Computed values

When hexagonal CrV2WN4 (P-6m2, hexagonal) (ordered, space group P-6m2, 9% unlike pairs) is calculated with SevenNet-0 (machine-learned potential), the energy relative to the P-6m2 ordering with 18% unlike pairs is -45.13 meV per atom.